| crystal | symmetry | system | theory | remark | result |
|---|---|---|---|---|---|
| Al7P4As2Sb | #160 | neutral phosphorus vacancy defect (site 3 of 4), 56-atom simulation cell | AM05 | doubtful | net μ_spin per cell 0.323 μB; largest single-site spin moment (m_max) 0.018 μB |
| Pt5Se7Te3 | #8 | - | rVV10 | - | D(E) averaged from about 0.4 eV below to about 0.4 eV above EF 0.344 states/eV per atom |
| (11-20) Ge2HfTiO6 surface | #160 | 5.6 Å thick film | r²SCAN | - | γ_surf 0.5 J/m^2 |
| TaWMo14 | #123 | neutral tantalum on the molybdenum site (site 2 of 5), 32-atom supercell, elemental reference states | HSE | doubtful: it includes the strain energy of another functional's geometry | defect formation enthalpy ΔHf -0.7 eV |
| (100) ZrAsS surface | #71 | 7.2 Å thick film | MS0 | - | D(E) averaged from about 0.2 eV below to about 0.2 eV above EF 0.235 states/eV per atom |
| RuAgO3 | #47 | neutral oxygen vacancy defect (2-fold site), 30-atom supercell, elemental reference states | r²SCAN | - | defect formation enthalpy ΔHf 3.6 eV |
| MnPt6Ni5 | #10 | - | PBEsol+DMFT | - | calculated electronic band gap 0.0 eV |
| Ti2NbMo5 | #139 | - | r²SCAN | - | D(E) averaged from about 0.4 eV below to about 0.4 eV above EF 1.019 states/eV per atom; enthalpy of mixing ΔH_mix from the Im-3m end members Ti3Mo5 and Nb3Mo5 -4.685 meV per atom |
| Pd3Tl2Se2 | #166 | - | MS-B86bl | - | D(E) averaged from about 0.4 eV below to about 0.4 eV above EF 0.518 states/eV per atom |
| Hf3TiS5Se3 | #8 | 2D sheet, 1-layer slab | r2SCAN+D3(BJ) | doubtful: it includes the strain energy of another functional's geometry | formation energy from the elements -1.6 eV atom⁻¹ |
| pilsenite (Bi4Te3) | - | (11-20) facet, 11.2 Å thick film | GGA-PBEsol | - | γ_surf 0.5 J/m^2 |
| MnFe2Co4Pd2 | #156 | - | vdW-DF-C09 | - | D(E) averaged from about 0.4 eV below to about 0.4 eV above EF 1.320 states/eV per atom; electron spin polarization in an energy window around EF -30.90 %; largest single-site spin moment (m_max) 2.660 μB |
| (110) TaAu5 surface | #123 | 8.2 Å thick film | HSE | - | vacuum work function 4.7 eV |
| Ru2CoAl3 | P4/mmm | neutral Al vacancy (8-fold site), 24-atom cell, from the pure elements | rSCAN | doubtful: it includes the strain energy of another functional's geometry | defect formation enthalpy ΔHf 4.6 eV |
| La6RhZn2 | #189 | neutral zinc self-interstitial, 27-atom simulation cell | TM | - | D(E) averaged from about 0.4 eV below to about 0.4 eV above EF 1.162 states/eV per atom |
| Cu8SnGe | #89 | - | HSE | - | bulk modulus B0 101 GPa |
| VFe2Pd6 | Fmmm | - | MS0 | doubtful: it includes the strain energy of another functional's geometry | formation energy from the elements -0.3 eV atom⁻¹ |
| Ca2PtAl3 | #166 | - | HSE | - | D(E) averaged from about 0.4 eV below to about 0.4 eV above EF 0.363 states/eV per atom; modulus of rigidity (Hill average) 55.02 GPa; modulus of elasticity (Hill average) 134.0 GPa; elastic stiffness constant C11 149.4 GPa; elastic stiffness constant C12 41.42 GPa; elastic stiffness constant C13 41.43 GPa |
| YCuP | - | (11-20)-oriented film, about 8 Å thick, orientation given in the ordered crystal's axes, with gold in place of the outermost copper | GGA-PBEsol | - | D(E) averaged from about 0.2 eV below to about 0.2 eV above EF 0.549 states/eV per atom |
| (11-20) NbW2AlN4 surface | #156 | 4.5 Å thick film | r²SCAN | - | mean distance to the closest neighbouring atom 1.934 Å; geometric slab thickness excluding atomic radii 3.594 Å; shortest interatomic distance d_min 1.826 Å |
| (010) Sr2AgAl surface | #11 | 9.3 Å thick film | HSE | - | D(E) averaged from about 0.2 eV below to about 0.2 eV above EF 0.575 states/eV per atom |
| Mo3Cr2N5 | #187 | neutral nitrogen vacancy defect (next to 6 Cr), 40-atom supercell, elemental reference states | r²SCAN | - | defect formation enthalpy ΔHf 0.8 eV |
| (11-20) MgHf4InN2 surface | #187 | 4.8 Å thick film | GGA-PBEsol | - | γ_surf 1.9 J/m^2 |
| SnPo | F-43m | (110) surface, 12.7 Å film | HSE | - | calculated minimum direct band gap 0.973 eV |
| BaSrIn2P2 | #74 | - | GGA-PBEsol | - | bulk modulus B0 37 GPa |
| Cd2SnS2Se | P3m1 | (11-20) surface, 4.0 Å film | HISS | - | electron affinity 3.1 eV |
| In2GaBAs4 | #6 | tellurium atom occupying an arsenic lattice site (site 7 of 8), 1 out of 16 | r²SCAN | - | calculated gap between the highest occupied and lowest unoccupied levels 0.000 eV |
| Ni3In | #139 | - | PET-OMat-S (machine-learned potential) | - | volume per atom 13 Å3/atom |
| Au2Cu3InSn6 | Cm | neutral Sn vacancy (next to 2 Au, 3 Cu, 1 In and 3 Sn), 36-atom cell, from the pure elements | HSE | doubtful: it includes the strain energy of another functional's geometry | defect formation enthalpy ΔHf 0.1 eV |
| Y8C2Bi3Sb | #38 | - | HSE | - | calculated electronic band gap 0.0 eV |
| VTiTaO6 | #102 | - | HSE | - | calculated gap between the highest occupied and lowest unoccupied levels 2.504 eV; largest single-site spin moment (m_max) 1.637 μB |
| Be2CdZn2Se5 | #160 | neutral selenium self-interstitial, 40-atom simulation cell | HSE | - | calculated largest eigenvalue gap in the neighborhood of the Fermi level 2.416 eV; calculated gap between the highest occupied and lowest unoccupied levels 2.416 eV |